Computed values

Within HSE06 (relaxed in HSE06), the N dopant at the O site of amorphous In-Zn-O with cation ratio In:Zn = 1:2 (at the oxygen position bound to zinc at 1.92, 1.99 and 2.08 Å and to indium at 2.10 Å before defect formation) (remark: a learned potential made the glass; not checked against measurements, and a related check on crystals missed; one site in one model) is found to have an effective correlation energy U of -1.07 eV. AlN (wurtzite), Zn content 12.5% and Zr content 12.5% of cation sites (zero stress, one Al$_{36}$Zn$_{6}$Zr$_{6}$N$_{48}$ SQS supercell, coherent switching path through the planar layered-hexagonal structure) was studied in HSE06 on r2SCAN+rVV10 geometries (remark: not checked against measurements), where its switching barrier E$_{b}$ equals 165.5 meV per formula unit. Within optB88-vdW//rev-vdW-DF2, NiCl$_{2}$ adsorbed on the Al/Ni-terminated NiAl(110) surface (remark: the same calculation in rev-vdW-DF2 missed its lab check) is found to have a chemisorption or physisorption energy (negative if bound) of -3.09 eV and an E$_{form}$ (ref. Ni(s), HCl(g), H$_{2}$(g)) of -1.82 eV. The reaction O-H* + HfCl4 → O-HfCl3* + HCl at a full inhibitor layer of (dimethylamino)trimethylsilane (bound by SiMe3(NMe2) + H* → SiC3H9* + C2H7N; 2.7 per nm²) on amorphous MoO3 with 4.1 OH per nm² (a model of molybdenum's native oxide) (1.46 nm² cell) was studied in ωB97M-V//r2SCAN+rVV10 (remark: not checked against measurements; a surface atom is drawn up, over an unknown barrier; from a constrained structure, not a true saddle; one patch of a glass that a learned potential made; the products lie above the transition state), where its energy of the transition state with respect to the separated reactants equals -0.46 eV and its transition-state energy difference between the inhibited and uninhibited surfaces (inhibited − uninhibited, each at its best site) equals -0.02 eV. the Σ17 STGB with boundary plane (223) and tilt axis [1$\bar{1}$0] in cubic rock-salt TiC was studied in r²SCAN (remark: not checked against measurements; a lower structure may exist), where its work of separation from the relaxed surface energies of the pristine crystal equals 7.88 J/m2. HCOO(ads) → HCO(ads) + O(ads) on the Ru(0001) surface was studied in RPBE//rev-vdW-DF2 (remark: not checked against measurements), where its ΔE$_{r}$ (each adsorbed species calculated separately) equals 0.13 eV. Within CCSD(T)//ωB97X-D3(BJ), dissociative electron attachment to gas-phase CH2=CHCN forming CH2CCN⁻ + H (parent molecule: acrylonitrile) (remark: not checked against measurements) is found to have a thermodynamic threshold energy at 0 K of 2.54 eV. an isolated pair of neutral Ga and Sn atoms (lowest electronic state found, relative to the separate atoms) was studied in scalar-relativistic ωB97M-V (remark: not checked against measurements), where its interaction energy at a separation of 1.3 Å equals 43.58 eV, its interaction energy at a separation of 1.4 Å equals 28.16 eV, its interaction energy at a separation of 1.5 Å equals 18.18 eV, its interaction energy at a separation of 1.6 Å equals 11.59 eV, its interaction energy at a separation of 1.8 Å equals 4.229 eV and its interaction energy at a separation of 2 Å equals 0.940 eV. CHCHCHCHCH on Si-terminated TaSi$_{2}$(10$\bar{1}$2) was studied in optB88-vdW//rev-vdW-DF2 (remark: the same calculation in rev-vdW-DF2 missed its lab check), where its E$_{f}$ (vs. CH$_{4}$(g), H$_{2}$(g)) equals 4.97 eV. Within RPBE//rev-vdW-DF2, the surface reaction CH$_{3}$CHCHC_ads → CH$_{2}$CHCHC_ads + H_ads on Al$_{3}$Sc(111), Al/Sc termination (remark: not checked against measurements) is found to have a ΔE$_{r}$ (each adsorbed species calculated separately) of 0.14 eV. Si-H scission by F⁻ (aq., Si(SiH$_{3}$)(OH)$_{2}$-H cluster for Si) (associative attack at 1 molar etchant, with 3 more water molecules included explicitly) was studied in ωB97M-V/C-PCM//B3LYP-D4 (remark: this method missed its lab check), where its Gibbs free energy of activation ΔG‡ at 25 °C for the greatest climb from the reactants or any previously reached minimum equals 57.5 kJ/mol and its log10 of the Eyring rate constant per bond (s⁻¹) at 25 °C and 1 M etchant equals 2.7. Within RPBE on r2SCAN+rVV10 geometries, one Ir atom on free-standing pristine monolayer h-BN (remark: not checked against measurements; assumes that the spin changes freely) is found to have a through-sheet diffusion barrier from where the atom lands of 5.00 eV. Within HSE06, a Ga atom (bonded to 6 O at 1.83 to 2.13 Å; 0.7 Å into the β-Ga2O3 from the interface) in a stack of amorphous SiO2 on β-Ga2O3(010) (remark: one small model of the interface) is found to have an IAO-derived net atomic charge q(Ga) in the ground state of 1.15 e. a pair of neutral C and Na atoms in vacuum (lowest state found, E(AB) − E(A) − E(B)) was studied in scalar-relativistic Hartree-Fock (remark: not checked against measurements), where its interaction energy at a separation of 0.3 Å equals 742.8 eV, its interaction energy at a separation of 0.35 Å equals 526.8 eV, its interaction energy at a separation of 0.4 Å equals 377.5 eV, its interaction energy at a separation of 0.45 Å equals 273.7 eV, its interaction energy at a separation of 0.5 Å equals 201.0 eV and its interaction energy at a separation of 0.6 Å equals 112.8 eV. Within detailed balance with unit sticking on optB88-vdW//rev-vdW-DF2, TaI4 adsorbed on N-terminated ε-TaN(10-11) (remark: the same calculation in rev-vdW-DF2 missed its lab check on binding energies; some starts fell apart, so it may be short-lived) is found to have a desorption rate constant at 200 °C, log10(k/s⁻¹) of -39.4, a desorption rate constant at 300 °C, log10(k/s⁻¹) of -29.4 and a desorption rate constant at 400 °C, log10(k/s⁻¹) of -22.4. Within r²SCAN, the C$_{Si}$–Hf$_{Si}$ complex in α-quartz SiO$_{2}$ (defect charge of 0) (remark: such values missed their lab check) is found to have a defect-induced change in the 1s binding energy of one oxygen atom 3.1 Å from the center of the defect (initial-state model, relative to the perfect crystal) of -0.30 eV, a defect-induced change in the 2p binding energy of one silicon atom 3.2 Å from the center of the defect (initial-state model, relative to the perfect crystal) of 0.21 eV, a defect-induced change in the 2p binding energy of one silicon atom 3.5 Å from the center of the defect (initial-state model, relative to the perfect crystal) of 0.23 eV, a defect-induced change in the 2p binding energy of one silicon atom 3.7 Å from the center of the defect (initial-state model, relative to the perfect crystal) of -0.26 eV, a defect-induced change in the 2p binding energy of one silicon atom 3.8 Å from the center of the defect (initial-state model, relative to the perfect crystal) of 0.11 eV and a defect-induced change in the 2p binding energy of one silicon atom 4.1 Å from the center of the defect (initial-state model, relative to the perfect crystal) of -0.21 eV. A surface Ti atom (bonded to H and 5 N; 0.1 Å above the adsorbate-free surface's top heavy atom) beside reacted HCl (split into Cl (on Ti) and H (on Ti)) on clean (100) surface of TiN (adsorbate coverage of 0.86 per nm²) was studied in r2SCAN ΔSCF on r2SCAN+rVV10 geometries (remark: its lab check passed, but had no case like this; its calibration, in a metal, may not carry over; other products may be lower), where its Ti 2p3/2 binding energy (referenced to the Fermi level, calibrated to one measured line) equals 455.03 eV. Within B2GP-PLYP-D3(BJ)//ωB97X-D3(BJ), the gas-phase dissociative electron attachment e⁻ + GeMe3Cl → GeMe3 + Cl⁻ (remark: not checked against measurements) is found to have a thermodynamic threshold energy at 0 K of 0.97 eV. Within optB88-vdW//rev-vdW-DF2, the reaction AlCl* → Al* + Cl* on Co(0001) (remark: the same calculation in rev-vdW-DF2 missed its lab check) is found to have an activation energy (E$_{a}$) relative to the adsorbed reactant state of 0.72 eV and a TS energy vs. gas-phase reactant of -1.89 eV. Within r2SCAN-D4//ωB97X-D3(BJ), gaseous ZrI2 (name: zirconium diiodide) (remark: the singlet is spin-contaminated, so the true gap is probably about twice this) is found to have a singlet–triplet electronic energy gap (E$_{S}$ − E$_{T}$) of 0.19 eV. Se on O's site in InGaZnO4 [P2/m] (Ga and Zn ordered in rows, charge +2, on the O site with 2 Ga at 1.90 Å and 2 Zn at 1.99 to 2.34 Å) was studied in r²SCAN (remark: such values missed their lab check, which had only other elements), where its defect-induced change in the 2p binding energy of one zinc atom 2.3 Å from the center of the defect (initial-state model, relative to the perfect crystal) equals 1.87 eV, its initial-state Ga 2p BE shift vs. the perfect crystal (avg. of 2 atoms, 2.4 Å from defect center) equals 1.00 eV, its defect-induced change in the 2p binding energy of one zinc atom 3.0 Å from the center of the defect (initial-state model, relative to the perfect crystal) equals 1.27 eV, its defect-induced change in the 3d binding energy of one indium atom 3.2 Å from the center of the defect (initial-state model, relative to the perfect crystal) equals 0.76 eV and its defect-induced change in the 3d binding energy of one indium atom 4.0 Å from the center of the defect (initial-state model, relative to the perfect crystal) equals 0.93 eV. Within PBEsol with a finer k-mesh on r2SCAN+rVV10 geometries, the Mo/o-Hf$_{0.5}$Zr$_{0.5}$O$_{2}$/Mo stack in short circuit ((001)-oriented Pca2_1 film, (110)-oriented metal) (8 cation layers thick, ordered alloy, bcc Mo strained to match the film, abrupt interfaces, single domain, polarization relative to cubic fluorite, 1/2 extra N per outermost cation at the top interface, P pointing toward that interface) (remark: not checked against measurements; includes any change in the interface's reconstruction) is found to have a formation energy with respect to the stoichiometric interface and N$_{2}$ at 0 K, without corrections of -2.21 eV per N added. The N$_{Al}$ defect in wurtzite AlN (spin-1/2 center with charge +3, near-Cs symmetry) was studied in r2SCAN on HSE06 geometries, where its sum of Al atomic spin populations equals 0.01 electrons and its sum of N atomic spin populations equals 0.99 electrons. a vacuum-separated ZrO$_{2}$ (111) slab containing 2 cation planes and constructed from the nonpolar orthorhombic structure (space group Pbcn) (indices defined for lattice constants 5.0, 5.6, 5.2 Å, nothing adsorbed) was studied in r2SCAN on r2SCAN+rVV10 geometries (remark: not checked against measurements; the Pbcn crystal isn't quite a minimum; it may have no barrier to the lower form; only metastable), where its surface formation energy (mean of both faces) equals 1.29 J/m2, its energy with respect to the bulk monoclinic (P21/c) phase equals 1095.0 meV per cation and its absolute vacuum-level difference between the two surfaces equals 0.00 eV. Pd$_{5}$Sr [P6/mmm] was studied in r2SCAN + spin-orbit coupling + Boltzmann transport (remark: the same calculation in r2SCAN missed its lab check), where its ρ$_{a}$(673 K), phonon-limited equals 55.5 μΩ cm, its c-axis phonon-limited resistivity at 673 K equals 42.2 μΩ cm and its direction-averaged phonon-limited resistivity at 673 K equals 50.2 μΩ cm. P on Sn's site in rutile SnO2 [P42/mnm] was studied in DD-RSH-CAM (remark: a further charge may be stable; this method missed its lab check), where its q$_{max}$ (stable charge states) equals 1 e and its lowest charge state that is stable equals 0.00 e. The anti-phase boundary on the (110) plane in ZnS [F$\bar{4}$3m] (offset in-plane from the ideal structure, biaxially tensile-strained by 2% parallel to the plane) was studied in HSE06 on r2SCAN geometries (remark: not checked against measurements), where its planar fault energy equals 2429 mJ/m². ZnO (hexagonal, P63mc) with 2.78% B occupancy on the Zn site (1.2×10²¹ cm⁻³) (periodic neutral impurities, r2SCAN lattice of the undoped host, spin-orbit coupling neglected) was studied in LAK on r2SCAN geometries (remark: not checked against measurements), where its ε$_{F}$ − ε$_{c}$ equals 1.158 eV. Within r2SCAN on r2SCAN+rVV10 geometries, a C atom (bonded to 3 H and C; one of 8 alike) of gaseous tetrakis(diethylamido)hafnium (Hf(NEt2)4) (isolated molecule) is found to have a Bader charge on C in the ground state of -0.03 e, a q$_{Bader}$(C) with the core hole (hole charge included) of -1.13 e and a highest minus lowest initial-state C 1s core-level shift (CLS) among like atoms of 0.13 eV. a metal-ferroelectric-metal stack of (001)-oriented Pca2_1 Hf$_{0.5}$Zr$_{0.5}$O$_{2}$ and Si-terminated WSi$_{2}$(001) at zero bias (8 cation planes thick, ordered alloy, tetragonal WSi2 strained to fit the film, abrupt single-domain model, polarization counted from cubic fluorite) was studied in LDA on r2SCAN+rVV10 geometries (remark: the same calculation in HSE06 missed its lab check), where its electron Schottky barrier height with polarization pointing away from the interface equals 1.22 eV, its E$_{C}$ − E$_{F}$ at the interface that the polarisation points towards equals 1.76 eV, its hole barrier Φ$_{h}$ at the interface with negative bound polarization charge equals 2.79 eV and its E$_{F}$ − E$_{V}$ at the interface that the polarisation points towards equals 2.25 eV. A vacancy of O in monoclinic HfO2 [P21/c] (on the O site with 4 Hf neighbours at a mean 2.20 Å, net spin 1 μB at charge +1 and 0 μB at charge 0, in a metastable form at charge +1) was studied in DD-r2SCAN, where its offset ΔQ of the potential energy curve minima for charge states +1 and 0 equals 2.91 amu^½ Å and its maximum ionic displacement between the +1 and 0 charge states equals 0.10 Å. SiF$_{4}$ adsorbed on silicon (100)-(2×1) terminated with one Cl per dimer atom (undissociated, 0.85 molecules/nm²) was studied in RPBE-D3//r2SCAN+rVV10 (remark: not checked against measurements), where its E$_{slab}$+ads − E$_{slab}$ − E$_{ads}$,free equals -0.13 eV.